{"compound": "monoclinic AuK₂Na₃O₄", "space_group": "C2/m, no. 12", "system": "neutral V_K, 30-atom simulation cell, with respect to the elemental phases", "method": "DFT-PBEsol", "E_form [eV]": 2.13}
{"compound": "trigonal S₂Se₈Sn₄Zr", "space_group": "P3m1, no. 156", "system": "neutral V_Sn (site 4 of 4), 45-atom simulation cell, with respect to the elemental phases", "method": "SCAN+rVV10", "remark": "doubtful: it includes the strain energy of another functional's geometry", "E_form [eV]": 4.97}